- AlInMg (P4/nmm), (100) facet, 10.8 Å thick layer: DFT-r2SCAN density of electronic states g(E) within roughly 0.2 eV on either side of the Fermi level 0.494 states/eV per atom